Calculated properties

According to r²SCAN, GaTh (space group Pnma) (uniaxially strained by -1.5% along [001]) has a first-shell Th bond distance (max.) of 3.290 Å and an average lateral strain of 0.464 %.
At the LAK level, NiPtSi2 (space group Pmn21) (remark: doubtful: it includes the strain energy of another functional's geometry) shows an E_f of -0.45 eV atom⁻¹.